Calculated properties

When a neutral S vacancy (next to 2 As) in a sheet of AsS2 (30-atom cell) is calculated with r²SCAN (remark: doubtful), the electron affinity is 3.82 eV.

We ran HSEsol on V₂CoRu (space group #123) and found that its calculated band gap is 0.00 eV.

We ran MACE-MPA-0 (machine-learned potential) on CaRuO3 (space group P6322) and found that its bulk modulus is 107 GPa.

We ran HSEsol on rock-salt NdP and found that its calculated band gap is 0.00 eV.

We ran GGA-PBEsol on Zn substituting for Al (next to 11 Al and 1 Ge) in Al8Ge (space group I4/mmm) (1 in 24) and found that its density of states within about 0.4 eV of the Fermi level is 0.440 states/eV per atom.

When a HgZnSe₂(110) slab (space group #122) (8.3 Å film) is calculated with HSE, the surface energy is 0.24 J/m².

When the (001) surface of Na2Li2IrO4 (space group C2/m) (6.0 Å film) is calculated with LDA, the net moment is 0.05 μB per atom.

When a TiCo₂Sn(110) slab (space group #123) (6.5 Å film) is calculated with LDA (remark: doubtful: it includes the strain energy of another functional's geometry), the surface energy is 1.42 J/m².

When In₄AlP₃As₂ (space group #119) is calculated with PET-OMAD-S (machine-learned potential), the volume is 25.4 Å³ per atom.

When an Au₂Cu₃(0001) slab (space group #166) (10.7 Å film) is calculated with HSE (remark: doubtful: it includes the strain energy of another functional's geometry), the surface energy is 1.22 J/m². In the lab, Cu0.6Au0.4 (alloy) shows a mean surface energy of 0.93 J/m² (1123 K).

We ran PET-OMAD-S (machine-learned potential) on the (100) surface of B3N2P (space group I-4m2) (5.5 Å film) and found that its surface energy is 1.42 J/m².

We ran PET-OMat-S (machine-learned potential) on GeSi3C3Sn (space group Amm2) and found that its lowest optical phonon at the zone centre (negative if imaginary) is 105.6 cm⁻¹.

We ran r²SCAN on the (010) surface of BaAgF5 (space group P-1) (13.5 Å film) and found that its mean distance to the nearest neighbour is 2.090 Å, its distance between the film's outermost nuclei is 12.99 Å and its shortest distance between two atoms is 1.879 Å.

When an AgAuS₂(010) slab (space group #12) (7.2 Å film) is calculated with LDA, the density of states within about 0.2 eV of the Fermi level is 0.464 states/eV per atom.

We ran GGA-PBEsol on a neutral vacant Ni site (Va_Ni) (next to 1 Ge and 11 Ni) in Ni₈Ge (space group #139) (27-atom cell) (remark: doubtful: the average over energy may be far from the value at the Fermi level itself, and can even change the other way) and found that its spin polarisation near the Fermi level is -29.52 %.

When a Ti₄Mo₃(001) slab (space group #12) (10.4 Å film) is calculated with LDA, the density of states within about 0.2 eV of the Fermi level is 1.173 states/eV per atom.

When Pt₃Ag₂ (space group #1) is calculated with HSE, the density of states within about 0.4 eV of the Fermi level is 0.572 states/eV per atom.

We ran r²SCAN on a WIr₃Co₂(110) slab (space group #12) (5.1 Å film) and found that its net moment is 0.75 μB per atom.

We ran LDA on S substituting for B (S_B) (next to 2 B) in W₃RhB₃ (space group #63) (1 in 18) and found that its density of states within about 0.4 eV of the Fermi level is 0.403 states/eV per atom.

We ran r²SCAN+rVV10 on a sheet of Ni5GaSe2 and found that its calculated gap between filled and empty levels is 0.000 eV.

When a neutral interstitial C atom (Cᵢ) in WPtAl (space group #119) (24-atom cell, from the pure elements) is calculated with WC (remark: doubtful: it includes the strain energy of another functional's geometry), the defect formation energy is 1.21 eV.

When a neutral vacant Cu site (Va_Cu) (site 2 of 4) in Mg₃YCu₈ (space group #8) (36-atom cell, from the pure elements) is calculated with LDA (remark: doubtful: it includes the strain energy of another functional's geometry), the defect formation energy is 1.57 eV.

We ran WC on the (010) surface of Ga2AlAsSe3 (space group Cm) (3.9 Å film) (remark: doubtful: it includes the strain energy of another functional's geometry) and found that its surface energy is 0.40 J/m².

We ran r²SCAN on N substituting for P (N_P) (site 3 of 4) in AlB₃P₄ (space group #160) (1 in 16) (remark: doubtful) and found that its substitution energy is -2.48 eV.